Simulation summary

We ran r2SCAN+rVV10 on a surface O atom (bonded to 3 Al; 3.8 Å below the adsorbate-free surface's top heavy atom) beside reacted InMe3 (split into C2H6In (on O) and CH3 (on Al)) on amorphous Al2O3 with 7.2 OH per nm² (coverage 0.90 per nm²) (remark: one small patch, and a learned potential made the glass; the surface is metastable, as it has a lower form; other products may be lower) and found that its shortest O–Al bond length is 1.80 angstrom and its longest O–Al bond length is 1.89 angstrom.